Calculated properties

ScNb3(PO4)6 (R3)
functional: r²SCAN
energy above the ground-state hull: 0.0 meV atom⁻¹
cohesion energy: 6.00 eV atom⁻¹
crystallographic density D_x: 3.03 g/cm^3

CH4N8O4 (Pc)
functional: r²SCAN+rVV10
nearest-neighbour bond length d(H–N): 1.01 Å
nearest-neighbour bond length d(O–N): 1.22 Å
shortest N–N distance: 1.27 Å
nearest-neighbour bond length d(C–N): 1.31 Å

NbW3Te6Se2 (Pmm2, no. 25)
functional: r²SCAN+rVV10
reflectivity at 450 nm: 40 %
reflectivity at 550 nm: 43 %
reflectivity at 633 nm: 42 %
reflectivity at 650 nm: 42 %

MgNb4O10 (P1)
functional: r²SCAN
single-crystal elastic constant C11: 275 GPa
single-crystal elastic constant C12: 123 GPa
single-crystal elastic constant C13: 115 GPa
single-crystal elastic constant C22: 278 GPa
single-crystal elastic constant C23: 99.1 GPa
single-crystal elastic constant C33: 243 GPa

PdGeSb (P21/c)
functional: r²SCAN
CIELAB lightness L*: 82
CIELAB a* (+ red, − green): 0.00
CIELAB b*: 0.00
CIELAB chroma C*: 1

BTe (R-3m)
functional: r²SCAN+rVV10
electron effective mass: 0.31 m0

RbCa2PuCl8 (P2/m, no. 10)
functional: r²SCAN+U
ΔH_f: -2.51 eV atom⁻¹

CeRuAl (Pnma, no. 62), Mössbauer signal from 99Ru nuclei
functional: r²SCAN
site-averaged isomer shift δ_IS (rel. to Ru metal): 0.06 mm/s

RhZnIn (Cmcm, no. 63)
functional: r²SCAN
absorption cross section per particle volume (C_abs/V) for a small sphere immersed in water, 400 to 700 nm: 21 μm²/μm³
absorption cross section per particle volume (C_abs/V) for a small sphere immersed in water, 700 to 1350 nm: 6.4 μm²/μm³

La2FeRh3As4 (P-4m2)
functional: r²SCAN
nearest-neighbour bond length d(Rh–As): 2.45 Å
nearest-neighbour bond length d(Fe–As): 2.52 Å
nearest-neighbour bond length d(La–As): 3.23 Å

Mg2Rh2Ga3 (C2/m, no. 12)
functional: r²SCAN
volume per atom: 16.6 Å³ per atom

Sn6AsTe3Se2 (C2/m, no. 12)
functional: r²SCAN+rVV10
tin 5s density of states at the Fermi energy per eV per tin atom: 0.15
tin 5p density of states at the Fermi energy per eV per tin atom: 0.14
arsenic 4s density of states at the Fermi energy per eV per arsenic atom: 0.021
arsenic 4p density of states at the Fermi energy per eV per arsenic atom: 0.50
tellurium 5s density of states at the Fermi energy per eV per tellurium atom: 0.018
tellurium 5p density of states at the Fermi energy per eV per tellurium atom: 0.29